The band of the bend of OH bonded to In and Si (one mode per cell) at the reacting site after the step O-H* + InMe3 → O-InMe2* + CH4 on α-cristobalite SiO2(101) surface with 4.9 single silanol groups per nm² (simulation cell of 1.6 nm²) was studied in GGA-PBEsol (remark: not checked against measurements; the product may have lower forms), where its infrared band strength per cell for out-of-plane polarisation equals 43 km/mol. An O atom (neighbours Ga at 1.85 Å (which has 4 O), In at 2.05 Å (5 O), Zn at 2.09 Å (5 O); 2.68 Å from the defect) at an O vacancy (charge +2; the missing O was bonded to 1 In, 1 Ga and 1 Zn; nearest metals Ga at 2.3 Å, In at 2.5 Å, Zn at 2.7 Å, Ga at 2.7 Å and Ga at 3.2 Å) in amorphous InGaZnO4 was studied in LAK on r2SCAN geometries (remark: such values missed their lab check; a learned potential made the glass), where its nuclear quadrupole coupling constant C_Q of ¹⁷O equals 5.55 MHz and its electric field gradient asymmetry parameter equals 0.43. Within HISS + one-dimensional multiphonon theory with HSE06 coupling, P replacing Si in β-silicon nitride (overall spin moment 0 μB when the defect charge is +1, 1 μB when it is 0) (remark: one charge is never the lowest (negative U); from an extrapolated curve; near or past the s-wave limit, so it only shows fast capture; such values missed their lab check badly, and real capture can be far faster) is found to have a direct multiphonon electron capture cross-section at 300 K, charge state +1 of 7.8e-13 cm². Within r²SCAN, magnesium- and hafnium-codoped wurtzite GaN, with 12.5% and 12.5% of cation sites occupied, respectively (0 GPa, Ga36Mg6Hf6N48 quasirandom supercell, single configuration, one polar domain) (remark: not checked against measurements) is found to have an elastic stiffness constant C11 of 303 GPa, an elastic stiffness constant C12 of 131 GPa, an elastic stiffness constant C13 of 108 GPa, an elastic stiffness constant C33 of 275 GPa and an elastic stiffness constant C44 of 84 GPa. Within scalar-relativistic r2SCAN, an isolated neutral Zn–Kr atom pair (lowest-lying state found, central collision (b = 0), energy in the centre-of-mass frame) (remark: not checked against measurements) is found to have an internuclear separation at closest approach for E = 1000 eV of 0.596 Å and an internuclear separation at closest approach for E = 3000 eV of 0.4139 Å. atomic F adsorbed on hydroxylated monoclinic HfO2(-111), with 2.3 terminal OH, 2.3 bridging OH and 2.3 H2O per nm² (0.76 adsorbates per nm²) was studied in HSE06-D3//r2SCAN+rVV10 (remark: not checked against measurements), where its adsorption energy (negative if bound) equals -2.36 eV and its adsorption energy relative to ½ F2 equals -1.58 eV. the gas-phase dissociative electron attachment e⁻ + GaCl3(SMe2) → GaCl2(SMe2) + Cl⁻ was studied in ωB97M-V//ωB97X-D3(BJ) (remark: not checked against measurements), where its thermodynamic threshold (T = 0 K) equals 0.81 eV. The reaction SiH2* → SiH* + H* (decomposition of an adsorbed fragment; the group's H moves to a surface Ge atom that is two bonds from its site) bridging the two atoms of one dimer (Ge and Sn) on clean Ge(001)-(2×1) apart from the reaction site (surface supercell of 2.56 nm²) was studied in r2SCAN+rVV10 (remark: the surface rearranged as it relaxed), where its ZPE(TS) − ZPE(initial state of the path) equals -0.08 eV and its zero-point vibrational energy (ZPVE) correction to the reaction energy equals -0.02 eV. the gas-phase dissociative electron attachment e⁻ + WCp2H → WCpH⁻ + Cp was studied in B2GP-PLYP-D3(BJ)//ωB97X-D3(BJ) (remark: not checked against measurements), where its thermodynamic threshold (T = 0 K) equals 4.73 eV. Heusler Ni2HfAl (orientation-averaged, single crystal, diffuse surface scattering (p = 0)) was studied in r2SCAN + a Boltzmann size-effect model (remark: not checked against measurements; its bulk resistivity comes from a calculation that missed its lab check), where its thin-film resistivity at 295 K and 5 nm thickness equals 49.0 μΩ cm, its thin-film resistivity at 295 K and 10 nm thickness equals 43.4 μΩ cm, its thin-film resistivity at 295 K and 20 nm thickness equals 40.8 μΩ cm and its thin-film resistivity at 295 K and 50 nm thickness equals 39.4 μΩ cm. Within r²SCAN, a Zn atom (bonded to 4 O; 2.62 Å from the defect) at interstitial H (charge +1; as a hydroxyl; nearest metals Zn at 2.3 Å, Zn at 2.4 Å, Zn at 2.5 Å, Zn at 2.6 Å and Zn at 2.7 Å) in amorphous indium-zinc oxide (1:3 In:Zn) (remark: not checked against measurements; a learned potential made the glass; without the cell's charged background, about 0.2 eV higher per unit of positive charge; with the core hole its sign may differ) is found to have an initial-state Zn 1s core-level shift (CLS) from the mean Zn binding energy in the defect-free film of 0.17 eV and an initial-state ΔBE(Zn 1s) vs. the same atom without the defect of 0.09 eV. MoO2Cl2 adsorbed on a full inhibitor layer of trimethoxy(propyl)silane (bound by Si(nPr)(OMe)3 → SiC6H15O3* + ½ H2; 1.9 per nm²), less one molecule per cell, on clean Ru(0001) surface (surface cell area 1.57 nm², p = 10 Pa) was studied in transition-state theory on optB88-vdW//r2SCAN+rVV10 (remark: not checked against measurements; with estimated vibrations), where its log10 θeq of the intact molecule at 400 °C, neglecting reactions equals 0.0. Within transition-state theory on r2SCAN-D4//PBE0-D3(BJ), the gas-phase reaction AsMe3 + NH3 → AsMe2(NH2) + CH4 (remark: not checked against measurements; the barrier from the reactants' complex may be much higher) is found to have a log10 of the rate per molecule in s⁻¹ at a co-reactant partial pressure of 100 Pa and 200 °C of -23.5, a log10 of the rate per molecule in s⁻¹ at a co-reactant partial pressure of 100 Pa and 300 °C of -18.8 and a log10 of the rate per molecule in s⁻¹ at a co-reactant partial pressure of 100 Pa and 400 °C of -15.4. gaseous VO(OMe) (name: methoxooxovanadium) was studied in binary-encounter-Bethe (BEB) theory on Hartree-Fock orbitals with an ωB97M-V threshold (remark: not checked against measurements; its ionization threshold is unsure; Hartree-Fock's electronic state may differ from DFT's), where its total electron-impact ionization cross section at 10 eV equals 0.184 Å², its total electron-impact ionization cross section at 12 eV equals 0.452 Å², its total electron-impact ionization cross section at 15 eV equals 1.41 Å², its total electron-impact ionization cross section at 20 eV equals 3.28 Å², its total electron-impact ionization cross section at 30 eV equals 6.10 Å² and its total electron-impact ionization cross section at 50 eV equals 8.64 Å². The reaction O-H* + Mo(PhEt)2 → O-Mo(PhEt)(PhEt·H)* (Mo(PhEt)2 = bis(ethylbenzene)molybdenum) at a full inhibitor layer of (dimethylamino)trimethylsilane (bound by SiMe3(NMe2) + H* → SiC3H9* + C2H7N; 2.7 per nm²), less one molecule per cell, on amorphous Al2O3 with 7.2 OH per nm² (1.11 nm² cell, gas at 10 Pa) was studied in transition-state theory on HSE06-D3(BJ)//r2SCAN+rVV10 (remark: not checked against measurements; one patch of a glass that a learned potential made; the slab has a lower form; with estimated vibrations), where its lg(k_rev/s⁻¹), T = 250 °C equals 9.5. Within ωB97M-V//ωB97X-D3(BJ), gaseous PtOF2 (name: difluorooxoplatinum) is found to have a contribution of platinum 5d atomic orbitals to the molecular orbital that loses an electron on vertical ionization of 57 %, a contribution of fluorine 2p atomic orbitals to the molecular orbital that loses an electron on vertical ionization of 42 % and a √⟨r²⟩ of the orbital emptied upon vertical ionization of 1.4 Å. Within BEEF-vdW on rescaled rev-vdW-DF2 geometries, Hf in place of one Cu atom 3.7 Å below the Cu(110) surface (remark: the same calculation in rev-vdW-DF2 missed its lab check on pure metals) is found to have a substitutional energy of Hf at the Cu site (μ_Hf and μ_Cu from the pure solids) of 0.36 eV. Within rev-vdW-DF2, SiHI2(a) → SiHI(a) + I(a) on CoSi(100)-Co/Si (remark: this method missed its lab check) is found to have a reaction barrier measured from the adsorbed reactant of 0.09 eV. Within r2SCAN+rVV10 with HSE06 band edges, interstitial Ti in α-GeTe [R3m] (remark: a lower state may be missing; spin-orbit coupling matters here, and is left out; less sure for a partly filled d or f shell; this method missed its lab check) is found to have a charge-state transition level (2+/+) referenced to the VBM of 0.47 eV and a charge-state transition level (2+/+) under the CBM of 0.25 eV. gaseous PtO2 (name: platinum dioxide) was studied in r2SCAN-D4//ωB97X-D3(BJ) (remark: the double hybrid and the other functionals disagree), where its adiabatic ionization energy equals 11.49 eV. a free-standing (101) film of 6 cation layers cut from tetragonal (P42/nmc) HfO2 (indexed on a 3.6 × 3.6 × 5.2 Å cell, bare, doped with 2 Nd for Hf and 1 O vacancy per 45 Å² cell, dopants in the second cation layer) was studied in r2SCAN on r2SCAN+rVV10 geometries (remark: not checked against measurements; the doped film is only metastable), where its solution energy (taking up hexagonal Nd2O3 and giving off monoclinic HfO2) equals -0.582 eV per Nd and its vacuum-level offset of the doped film minus that of the undoped film (dopant-side face relative to the opposite face) equals -1.35 eV. the decomposition of adsorbed Ti(CH3CH(CH2)CH3)(CH3)Cl2 to adsorbed Ti(CH3)Cl2 and CH3CH(CH2)CH3 on the aluminum-terminated (110) surface of γ-TiAl was studied in rev-vdW-DF2 (remark: this method puts whole depositions too far uphill), where its reaction energy E_rxn, non-interacting separate adsorbates equals 0.30 eV. Within r2SCAN-D4//ωB97X-D3(BJ), the PdF + O⁺ + 2e⁻ channel in the electron ionization of gas-phase PdOF (remark: not checked against measurements) is found to have a thermodynamic threshold (T = 0 K) of 17.24 eV. Within r2SCAN-D4//ωB97X-D3(BJ), the electron-induced fragmentation of gas-phase MgF into F⁺, a neutral magnesium atom and 2 outgoing electrons (remark: not checked against measurements) is found to have a thermodynamic threshold (T = 0 K) of 22.24 eV.